zero-bias (short-circuit) capacitor with W(110) contacts on both sides of a P21/c Hf0.5Zr0.5O2(001) layer, 8 cation planes thick, ordered alloy, clamped to the polar phase's lattice, twofold axis a along the polar phase's long axis, bcc W strained to fit the film, abrupt single-domain model, planes counted from an interface, mean of both sides
functional: r²SCAN+rVV10
remark: not checked against measurements
electronic density of states D(E_F) in cation layer 1: 0.099 per eV per cation
electronic density of states D(E_F) in cation layer 2: 0.0039 per eV per cation
electronic density of states D(E_F) in cation layer 3: 0.00026 per eV per cation
electronic density of states D(E_F) in cation layer 4: 1.4e-05 per eV per cation

clean amorphous Al2O3, reaction MoOCl4 → MoOCl3* + Cl*, 1.11 nm² cell
functional: r²SCAN+rVV10
remark: this method missed its lab check on barriers; one patch of a glass that a learned potential made
ΔE_TS (vs. separated reactants): -1.41 eV

Pt [Fm-3m], free-standing 1.11 nm thick (110) film, 8 atomic layers
functional: GGA-PBEsol
remark: not checked against measurements
excess energy with respect to bulk at 0 K: 0.390 eV/atom
surface excess energy based on nominal area at 0 K: 2.30 J/m²

F on Se's site in free-standing monolayer MoSSe (Janus 2H)
functional: rev-vdW-DF2
remark: not checked against measurements
defect formation energy in the neutral charge state, with chemical potentials set by F2 gas and solid Se: -0.88 eV